First-principles data

Calculations on GaMoTi<sub>3</sub> (No. 63) with r2SCAN yield a number of interstitial electrons per formula unit of 0.16.